First-principles data

gaseous SeMe(NHtBu), name: (tert-butylamido)(methyl)selenium / ωB97M-V//ωB97X-D3(BJ) / Se 4p AO contribution to the ionized MO (vertical ionization) 88 % / H 1s AO contribution to the ionized MO (vertical ionization) 5 % / root-mean-square (RMS) radius of the orbital from which the electron is removed in vertical ionization 1.6 angstrom